Ti4IrRh (P4/mmm) / HSE12s / density of states within about 0.4 eV of the Fermi energy: 0.359 states/eV per atom
V3S4 (P63/m), I substituting for S (4-fold site), 1 in 16 / hybrid DFT (HSE06) (remark: doubtful: the cell isn't fully relaxed) / density of states within about 0.4 eV of the Fermi energy: 0.178 states/eV per atom
C2 Mo1 N2 Ti3 (C2) / DFT (PBEsol) / density of states within about 0.4 eV of the Fermi energy: 0.376 states/eV per atom
Nb1 S8 Sn1 W2 (P3m1), V_W^0 (site 2 of 2), 36-atom simulation cell / rVV10 / density of states within about 0.4 eV of the Fermi energy: 0.293 states/eV per atom
In4 Ir1 Pd3 (P4/mmm) / r2SCAN+SOC / density of states within about 0.4 eV of the Fermi energy: 0.312 states/eV per atom
Fe1 Ge3 V4 (C2/c), Co_Fe, 1 out of 4 / DFT (PBEsol) / density of states within about 0.4 eV of the Fermi energy: 0.896 states/eV per atom / spin polarization near EF: -3.78 % / net spin magnetization integrated over the cell: 6.857 μ_B / maximum atom-resolved spin moment: 1.810 μ_B
Ag5 Cu4 (I4/mmm), Ni_Cu (8-fold site), with 12.5% nickel / vdW-DF-cx / density of states within about 0.4 eV of the Fermi energy: 0.334 states/eV per atom
C2 N4 Nb3 Zr3 (P4mm) / mBEEF / density of states within about 0.4 eV of the Fermi energy: 0.348 states/eV per atom
Cu15 Ni4 Rh1 (P4/mmm) / BLYP / density of states within about 0.4 eV of the Fermi energy: 0.725 states/eV per atom
C1 S2 Sc4 Se1 (Cmmm) / DFT (PBEsol) / density of states within about 0.4 eV of the Fermi energy: 0.324 states/eV per atom / G_Hill: 79.26 GPa / Hill Young's modulus EH: 193.0 GPa / maximum zone-centre vibrational frequency of the computational cell: 470.6 cm^-1 / ΔE_mix vs. Cmmm Sc4CSe3 and Cmmm Sc4CS3: -31.98 meV atom⁻¹ / ν_VRH: 0.218
Au1 Bi1 Cu1 In1 (P3m1), C_i^0, 36-atom simulation cell / r2SCAN+SOC / density of states within about 0.4 eV of the Fermi energy: 0.344 states/eV per atom
L12 Ni3Ge / DFT-LDA / density of states within about 0.4 eV of the Fermi energy: 0.699 states/eV per atom
O1 Sc3 (P6_3/mcm), V_Sc^0, 24-atom simulation cell / DFT (r2SCAN) / density of states within about 0.4 eV of the Fermi energy: 1.039 states/eV per atom
Hf3ZrRh2 (P4mm) / DFT (r2SCAN) / density of states within about 0.4 eV of the Fermi energy: 0.727 states/eV per atom
Al1 Fe9 Si6 (C2/m), distant pair / DFT (r2SCAN) / density of states within about 0.4 eV of the Fermi energy: 0.557 states/eV per atom / spin polarization near EF: -47.93 % / maximum atom-resolved spin moment: 2.255 μ_B
Ga1 La5 Ru2 (Fmmm) / MS-B86bl / density of states within about 0.4 eV of the Fermi energy: 0.871 states/eV per atom
Nb1 Sb1 Si1 (P4/nmm), Bi_Sb, 1 out of 8 / DFT (PBEsol) / density of states within about 0.4 eV of the Fermi energy: 0.230 states/eV per atom
As1 Cu3 S4 (I-42m), P_As, 1 out of 4 / DFT (r2SCAN) (remark: doubtful: the average over energy may be far from the value at the Fermi level itself, and can even change the other way) / density of states within about 0.4 eV of the Fermi energy: 0.150 states/eV per atom
Ge2 Nb2 Pd1 Pt1 (Pmc2_1) / r2SCAN+SOC / density of states within about 0.4 eV of the Fermi energy: 0.548 states/eV per atom / ΔE_mix vs. Pnma NbPtGe and Pnma NbPdGe: -6.269 meV atom⁻¹
C1 Hf6 N6 Zr1 (R3m), V_N^0 (site 6 of 6), 42-atom simulation cell / rev-vdW-DF2 / density of states within about 0.4 eV of the Fermi energy: 0.285 states/eV per atom
In1 Pd1 (Pm-3m), Ti_In, with 6.25% titanium / DFT (r2SCAN) / density of states within about 0.4 eV of the Fermi energy: 0.418 states/eV per atom
molybdenum mononitride (MoN) (P6_3/mmc), Lu_Mo (site 1 of 2), with 25% lutetium / optB88-vdW (remark: doubtful: the average over energy may be far from the value at the Fermi level itself, and can even change the other way) / density of states within about 0.4 eV of the Fermi energy: 0.351 states/eV per atom
Ca2 Pt3 Si4 Zn1 (P-4m2), V_Si^0 (site 3 of 3), 40-atom simulation cell / hybrid DFT (HSE06) / density of states within about 0.4 eV of the Fermi energy: 0.303 states/eV per atom
Hf5 N6 Ti1 (R32) / rev-vdW-DF2 / density of states within about 0.4 eV of the Fermi energy: 0.278 states/eV per atom